Q: What does DFT-r2SCAN give for Sc6Ag5Bi (space group Immm)?
A: The nearest-neighbour Sc–Ag distance is 2.84 Å and the nearest-neighbour Sc–Bi distance is 3.04 Å.

Task: estimate the r²SCAN+rVV10 result for As3Cd2KMg2 (space group R-3m, #166).
Answer: shear modulus 26.8 GPa, Young's modulus of elasticity 66.1 GPa, lateral contraction ratio ν 0.23, mass density 4.42 g/cm^3, bulk modulus B 39.0 GPa and AU 0.32